Computed values

At the DFT (PBE) level, LaGdO2S in P3m1 (+3% uniaxial strain along [11-20], other dimensions held) shows an average nearest-neighbor distance ⟨d_NN⟩ of 2.467 Å, a minimum first-shell coordination distance d_min of La of 2.408 Å and a largest La–ligand distance in the first coordination shell of 2.428 Å.

According to DFT (PBEsol), delta-Ni2Si (+3% biaxial strain in the (001) plane, other dimensions held) has an average nearest-neighbor distance ⟨d_NN⟩ of 2.327 Å, a minimum first-shell coordination distance d_min of Si of 2.300 Å and a largest Si–ligand distance in the first coordination shell of 2.785 Å.

According to DFT (PBE), Au3Bi2PS6 in P-3m1 (on the lattice of Ag3Bi2PS6) has an average nearest-neighbor distance ⟨d_NN⟩ of 2.725 Å and a mean distance d_avg of the 6 nearest atoms from the Au site of 2.729 Å.

According to DFT (PBEsol), SmMn2Si2 in I4/mmm (-3% biaxial strain in the (001) plane, other dimensions held) has an average nearest-neighbor distance ⟨d_NN⟩ of 2.438 Å, a minimum first-shell coordination distance d_min of Mn of 2.313 Å and a largest Mn–ligand distance in the first coordination shell of 2.313 Å.

According to DFT (PBEsol), stannite Cu2ZnGeS4 in I-42m (on the lattice of Cu2ZnSnS4) has an average nearest-neighbor distance ⟨d_NN⟩ of 2.317 Å and a mean distance d_avg of the 4 nearest atoms from the Ge site of 2.305 Å.

At the DFT (r2SCAN) level, corundum-type In2O3 in R-3c (+4.5% shear strain between [1-100] and [0001]) shows an average nearest-neighbor distance ⟨d_NN⟩ of 2.119 Å, a minimum first-shell coordination distance d_min of In of 2.113 Å and a largest In–ligand distance in the first coordination shell of 2.302 Å.

According to DFT (PBEsol), Mn6ZnSnC2 in P4/mmm (+3.6% uniaxial strain along [100], other dimensions held) has an average nearest-neighbor distance ⟨d_NN⟩ of 2.079 Å, a minimum first-shell coordination distance d_min of C of 1.898 Å and a largest C–ligand distance in the first coordination shell of 1.977 Å.

According to DFT (r2SCAN), LiBa2ReO6 in Fm-3m (on the lattice of LiSr2ReO6) has an average nearest-neighbor distance ⟨d_NN⟩ of 2.067 Å and a mean distance d_avg of the 12 nearest atoms from the Ba site of 2.776 Å.